Computed values

* MoN (space group Pnma, No. 62), Ar hopping between interstitial positions, at rest Ar takes a site of N and pushes that atom out, in the fastest direction, along [010], under 1 bar of Ar, as if the solution stayed dilute and no compound formed: r2SCAN+rVV10 + harmonic transition-state theory on rescaled r2SCAN geometries and vibrations (remark: not checked against measurements; the defect's cell may have distorted, which slightly raises its energy; the small cell strains the interstitial, raising its energy; the barrier along one axis is at rougher settings; one hop wasn't confirmed by a DFT saddle, so a barrier may be higher) log10 of the permeability in atoms/(m s) (100 °C) -187.7, log10 of the permeability in atoms/(m s) (400 °C) -97.6, log10 of the permeability in atoms/(m s) (800 °C) -55.8
* GaAs, H interstitial complexed with an O dopant on an As site, charge +1, spin 1/2, about Cs symmetry, nucleus: As with 4 Ga at 2.45 Å, 6.09 Å from the atom with the most spin, mean of 2 alike: PBEsol on HSE06 geometries (remark: this charge is never the stable one; the sign means little, as η is near 1) quadrupole coupling eQVzz/h of ⁷⁵As -4.92 MHz
* bond scission in (CH₃)₂NNH₂* to give N(CH₃)₂* and NH₂* on Ru(0001) with a pre-existing CO adlayer of density 9.8 nm⁻², 1.02 nm² cell: harmonic transition-state theory on optB88-vdW//rev-vdW-DF2 (remark: the same calculation in rev-vdW-DF2 missed its lab check on clean surfaces' barriers; the layer rearranges into a higher form than its reference, and a lower one may exist; may be too fast, as any rise to the separated fragments isn't counted) log10 of the forward rate constant in s⁻¹ (200 °C) 3.9, log10 of the forward rate constant in s⁻¹ (300 °C) 5.6, log10 of the forward rate constant in s⁻¹ (400 °C) 6.8
* amorphous Ga-Zn oxide (Ga:Zn = 2:1), O atom (bonded to 2 Ga and 1 Zn; 2.75 Å from the defect) at an O vacancy (charge 0; the missing O was bonded to 2 Ga and 1 Zn; nearest metals Ga at 1.5 Å, Ga at 1.6 Å, Zn at 1.6 Å, Zn at 3.7 Å and Ga at 3.8 Å): DFT-r2SCAN (remark: such values missed their lab check; a learned potential made the glass) quadrupole coupling C_Q of ¹⁷O 5.28 MHz, field-gradient asymmetry η 0.23
* surface reaction CH₃CH(CH₃)OH_ads → CH₃CH(CH₃)O_ads + H_ads on Mo(110) with 2.9 × 10¹⁴ cm⁻² of preadsorbed (CH₃)₃CN, 1.75 nm² cell: optB88-vdW//rev-vdW-DF2 (remark: the same calculation in rev-vdW-DF2 missed its lab check on clean surfaces' barriers; any barrier to entering the layer is left out) energy of the transition state relative to the gas-phase reactant -0.36 eV
* amorphous La2Si2O7, one H2O molecule, at one cell's bottleneck, in a ring of 2 La, 3 Si and 5 O atoms, centred 1.6 Å from the nearest atom of the undisturbed glass, closest contact H to O 1.39 Å: r2SCAN on r2SCAN+rVV10 geometries (remark: not checked against measurements; a learned potential made the glass; bonds of the glass change; for the intact gas, which may also react with the glass; a lower path may be missing) barrier to permeation (highest point of the easiest path through the glass, relative to the free gas) 1.24 eV, barrier to diffusion (highest point of the easiest path through the glass, relative to the lowest site) 2.06 eV
* AlN, N interstitial complexed with a Ga dopant on an Al site, charge +1, spin 1, about Cs symmetry, nucleus: Al with 4 N at 1.85 to 1.90 Å, 1.9 Å from the atom with the most spin: DFT-HSE06 quadrupole coupling eQVzz/h of ²⁷Al 14.4 MHz, field-gradient asymmetry η 0.22, net spin on the atom (in its Voronoi cell) 0.035 electrons, net s spin on the atom (in its PAW sphere) 0.005 electrons, net p spin on the atom (in its PAW sphere) 0.013 electrons, net d spin on the atom (in its PAW sphere) 0.011 electrons
* ruthenium at the coincidence-lattice interface of iridium (111) with the aluminum-terminated (0001) face of α-phase Al₂O₃, substituting on the most compressed Ir site, one solute atom per 0.77 nm², matched at 3:1 surface cells, rotated by 30°, Al2O3 strained by -1.1% and -1.1%: DFT-r2SCAN (remark: not checked against measurements; an idealized interface, with no sites tried inside the Al2O3; the cell's two interfaces act on each other across the thin layer) segregation energy from a substitutional site in bulk Ir (negative if bound) -0.11 eV
* CH₃CH(CH₃)NCCH₂ adsorbed on the Al/Cu-terminated (001) surface of η2-CuAl, indexed with b < c < a: RPBE//rev-vdW-DF2 (remark: the same calculation in rev-vdW-DF2 missed its lab check) adsorption energy (negative if bound) -1.51 eV, formation energy (against CH4(g), NH3(g) and H2(g)) 5.27 eV
* Si, Ni interstitial complexed with substitutional Zn, charge 0, spin 1, about C3v symmetry, nucleus: Zn with 4 Si at 2.26 to 2.52 Å and 1 Ni at 2.30 Å, part of the defect, 2.3 Å from the atom with the most spin: PBEsol on HSE06 geometries (remark: the ground state is unsure) quadrupole coupling eQVzz/h of ⁶⁷Zn -44.5 MHz, net spin on the atom (in its Voronoi cell) 0.161 electrons
* Mg-for-Co substitution at the coincidence-site-lattice interface of CoSi₂(111) (Si-terminated) and TaN(0001) (WC-type, N-terminated), substituting for Co 0.8 Å from the interface plane, one solute atom per 0.86 nm², matched at 7:12 surface cells, rotated by 10.9°, TaN strained by -2.2% and -2.2%: DFT-r2SCAN (remark: not checked against measurements; an idealized interface, with no sites tried inside the TaN; may depend strongly on the coverage; a lower structure may exist; the clean interface may be only metastable; the solute relaxes over 1 Å off that site) segregation energy from its most stable form, off the lattice sites beside an empty Co site, in bulk CoSi2 (negative if bound) -3.07 eV
* a-In-Zn-O (cation ratio In:Zn = 1:3), O atom (bonded to 1 In and 3 Zn; 3.67 Å from the defect) at interstitial H (charge +1; as a hydroxyl; nearest metals Zn at 2.4 Å, Zn at 2.4 Å, Zn at 2.5 Å, Zn at 2.5 Å and In at 3.0 Å): DFT-r2SCAN (remark: such values missed their lab check; a learned potential made the glass; includes a lasting rearrangement of the glass) quadrupole coupling C_Q of ¹⁷O -1.36 MHz, field-gradient asymmetry η 0.58
* In-Ga-Zn oxide (amorphous, 1:2:1 metal atomic ratio), O atom (bonded to 2 In and 2 Ga; 2.75 Å from the defect) at an O vacancy (charge 0; the missing O was bonded to 1 In and 2 Ga; nearest metals Ga at 1.5 Å, Ga at 1.8 Å, In at 2.9 Å, In at 2.9 Å and Zn at 3.2 Å): DFT-r2SCAN (remark: not checked against measurements; a learned potential made the glass; with the core hole its sign may differ) initial-state O 1s binding-energy shift (relative to its element's mean in the defect-free film) 0.33 eV, initial-state O 1s binding-energy shift (relative to the same atom without the defect) -0.02 eV
* bare β-Si3N4(10-10), surface N atom (bonded to 3 Si; 2.0 Å below the adsorbate-free surface's top heavy atom; N-Si 1.76 to 1.77 Å) beside intact adsorbed O3, coverage 0.76 per nm²: r2SCAN on r2SCAN+rVV10 geometries (remark: a bond of the surface opens) Bader charge of N (ground state) -2.30 e, Bader charge of N (with the core hole, counting its charge) -1.74 e
* In-Ga-Zn oxide (amorphous, 2:3:1 metal atomic ratio), H atom (of a hydroxyl; nearest O at 0.977 and 1.74 Å; its O has Ga at 1.93 Å (which has 5 O), In at 2.14 Å (6 O)) at interstitial H (charge -1; as a hydroxyl; nearest metals In at 2.6 Å, Ga at 2.6 Å, In at 2.7 Å, Ga at 2.8 Å and In at 2.8 Å): HSE06 on r2SCAN geometries (remark: such values missed their lab check, which had only other elements; a learned potential made the glass; metals trap two of the electrons, and in HSE06 such forms are almost never as stable as charge +1; includes a lasting rearrangement of the glass) quadrupole coupling C_Q of ²H 0.246 MHz, field-gradient asymmetry η 0.04
* diffusion of the pair of substitutional Cl and a vacancy on N sites along the (11-22) twin boundary in WC-type TaN: RPBE (remark: not checked against measurements) migration barrier (along [1-100]) 3.19 eV, migration barrier (along [11-2-3]) 2.95 eV